{"compound": "bare anatase TiO2(101) after chlorine-for-oxygen substitution (3.4 O nm⁻² replaced, Cl:O exchange ratio 2:1)", "system": "removal of one surface atom as TiCl4(g), simulation cell with a 1.16 nm² cross-section parallel to the surface", "method": "RPBE//r2SCAN+rVV10", "remark": "not checked against measurements; an upper bound", "removal energy (at the easiest site found, with any ligands taken from the surface) [eV]": 0.03}
{"compound": "AlN(10-10), with one OH on each top Al and one H on each top N, after adsorbing 4.3 HF per nm²", "system": "removal of one surface atom as NH3(g), simulation cell with a 0.93 nm² cross-section parallel to the surface", "method": "rev-vdW-DF2//r2SCAN+rVV10", "remark": "not checked against measurements; a rebuilt layer, which a real surface needn't reach; an upper bound; the starting surface has a lower form", "removal energy (at the easiest site found, with any ligands taken from the surface) [eV]": 0.56}
{"compound": "bare Ag(111) following iodine adsorption, 6.9 × 10¹⁴ cm⁻² I added", "system": "removal of one surface atom as Ag(g), simulation cell with a 0.86 nm² cross-section parallel to the surface", "method": "rev-vdW-DF2//r2SCAN+rVV10", "remark": "not checked against measurements; a rebuilt layer, which a real surface needn't reach; an upper bound", "removal energy (at the easiest site found, with any ligands taken from the surface) [eV]": 2.92}
{"compound": "initially bare Cu(110), after adsorbing 5.6 Cl per nm²", "system": "removal of one surface atom as Cu(g), 0.72 nm² cell", "method": "rev-vdW-DF2//r2SCAN+rVV10", "remark": "not checked against measurements; an upper bound", "removal energy (at the easiest site found, with any ligands taken from the surface) [eV]": 4.08}
{"compound": "bare Ni(110)", "system": "removal of one surface atom as Ni(g), 0.68 nm² cell", "method": "rev-vdW-DF2//r2SCAN+rVV10", "remark": "not checked against measurements; an upper bound; its electronic state is in doubt", "removal energy (at the easiest site found, with any ligands taken from the surface) [eV]": 5.25}
{"compound": "hydroxylated monoclinic ZrO2(-111), with 4.5 bridging OH per nm², after adsorbing 4.5 HF per nm²", "system": "removal of one surface atom as H2O(g), 1.33 nm² cell", "method": "r2SCAN+rVV10", "remark": "not checked against measurements; a rebuilt layer, which a real surface needn't reach; an upper bound", "removal energy (at the easiest site found, with any ligands taken from the surface) [eV]": 1.39}
{"compound": "(101) face of low cristobalite (SiO2), initially with 4.9 surface F atoms/nm², following HF uptake of 1.2 molecules/nm²", "system": "removal of one surface atom as H2O(g), simulation cell with a 1.63 nm² cross-section parallel to the surface", "method": "r2SCAN+rVV10", "remark": "not checked against measurements; a rebuilt layer, which a real surface needn't reach; an upper bound", "removal energy (at the easiest site found, with any ligands taken from the surface) [eV]": 0.20}
{"compound": "initially bare Si(100), with buckled dimers (p(2×2)), after adsorbing 10.2 F per nm²", "system": "removal of one surface atom as SiF4(g), 1.18 nm² cell", "method": "RPBE//r2SCAN+rVV10", "remark": "not checked against measurements; a rebuilt layer, which a real surface needn't reach; an upper bound", "removal energy (at the easiest site found, with any ligands taken from the surface) [eV]": 1.65}
{"compound": "initially bare Al(111), after adsorbing 3.6 F per nm²", "system": "removal of one surface atom as AlF(g), 0.83 nm² cell", "method": "r2SCAN+rVV10", "remark": "not checked against measurements; a rebuilt layer, which a real surface needn't reach; an upper bound", "removal energy (at the easiest site found, with any ligands taken from the surface) [eV]": 2.47}
{"compound": "HBr-treated ZnO(10-10) (wurtzite, bare before treatment, 8.9 molecules adsorbed per nm²)", "system": "removal of one surface atom as ZnBr2(g), simulation cell with a 1.34 nm² cross-section parallel to the surface", "method": "rev-vdW-DF2//r2SCAN+rVV10", "remark": "not checked against measurements; a rebuilt layer, which a real surface needn't reach; an upper bound", "removal energy (at the easiest site found, with any ligands taken from the surface) [eV]": 1.98}
{"compound": "Br/Ge(100), coverage 1.6 Br nm⁻², adsorbed on the clean p(2×2) buckled-dimer reconstruction", "system": "removal of one surface atom as GeBr(g), simulation cell with a 1.28 nm² cross-section parallel to the surface", "method": "RPBE//r2SCAN+rVV10", "remark": "not checked against measurements; an upper bound", "removal energy (at the easiest site found, with any ligands taken from the surface) [eV]": 3.26}
{"compound": "α-Al2O3 (0001), hydroxylated to 15.3 bridging OH per nm², with 0.7 HCl adsorbed per nm²", "system": "removal of one surface atom as H2O(g), simulation cell with a 1.37 nm² cross-section parallel to the surface", "method": "HSE06//r2SCAN+rVV10", "remark": "not checked against measurements; an upper bound", "removal energy (at the easiest site found, with any ligands taken from the surface) [eV]": 1.13}
{"compound": "β-Si3N4(0001) (F: 6.0 nm⁻², NH: 6.0 nm⁻²) plus 2.7 adsorbed HF per nm²", "system": "removal of one surface atom as SiF4(g), simulation cell with a 1.50 nm² cross-section parallel to the surface", "method": "RPBE//r2SCAN+rVV10", "remark": "not checked against measurements; a rebuilt layer, which a real surface needn't reach; an upper bound", "removal energy (at the easiest site found, with any ligands taken from the surface) [eV]": -1.07}
{"compound": "hydroxylated monoclinic HfO2(001), with 7.6 bridging OH per nm², after replacing 5.7 OH per nm² by Br", "system": "removal of one surface atom as HfBr4(g), 1.05 nm² cell", "method": "HSE06//r2SCAN+rVV10", "remark": "not checked against measurements; an upper bound", "removal energy (at the easiest site found, with any ligands taken from the surface) [eV]": 2.31}
{"compound": "initially bare Si0.5Ge0.5(100), with buckled dimers (p(2×2)), after adsorbing 4.9 HCl per nm²", "system": "removal of one surface atom as GeH(g), simulation cell with a 1.23 nm² cross-section parallel to the surface", "method": "r2SCAN+rVV10", "remark": "not checked against measurements; a rebuilt layer, which a real surface needn't reach; an upper bound; one random arrangement of the alloy", "removal energy (at the easiest site found, with any ligands taken from the surface) [eV]": 5.50}
{"compound": "(0001) surface of GaN, three quarters of its topmost gallium atoms capped by OH and the remainder by H2O, following adsorption of 3.8 HCl per square nanometer", "system": "removal of one surface atom as NH3(g), simulation cell with a 1.05 nm² cross-section parallel to the surface", "method": "rev-vdW-DF2//r2SCAN+rVV10", "remark": "not checked against measurements; a rebuilt layer, which a real surface needn't reach; an upper bound; the polar slab has an unscreened field; the starting surface has a lower form", "removal energy (at the easiest site found, with any ligands taken from the surface) [eV]": 2.22}